Calculated properties

According to HISS+SOC, orthorhombic intermetallic Sr₄AuZn₃ (space group #25) has a near-Fermi-level density of states (DOS, window half-width ≈ 0.2 eV) of 0.647 states/eV per atom.

According to PET-OMat-S (machine-learned potential), U3Si (space group I4/mcm) (+1.6% biaxial strain in the (100) plane) has an elastic strain energy of 8.334 meV/atom and an average in-plane normal stress (+ tensile, − compressive) of 4.220 GPa.